Calculated properties

At the r²SCAN with HSE06 band edges level, a substitutional Zn impurity at the Dy site in bixbyite Dy2O3 (site 8a at 0 0 0, in the growth that favours it most) shows a ΔHf (EF = E_VBM + Eg/2) of 1.07 eV.
At the r²SCAN+rVV10 with HSE06 band edges level, F on S's site in MgPSeS2 in C2/m shows a PL FWHM (300 K, electron capture, initial charge 0) of 0.51 eV.